Calculated properties

higher manganese silicide Mn₄Si₇ | HSE06 | largest sphere-integrated Mn moment magnitude: 2.03 Bohr magnetons
cubic Fe₃Ge (iron germanide) (Pm3̄m) | r2SCAN (remark: metallic, and in good metals electrons carry most of the heat) | κe at 300 K (Wiedemann–Franz, PBEsol): 31 W/(m K) | Pugh's ratio B/G: 2.30 | longitudinal elastic wave velocity (vl): 5.76 km/s | shear-wave speed cs: 3.02 km/s | average sound velocity: 3.38 km/s | Debye temperature TD: 436 K | κ_min: 1.2 W/(m K)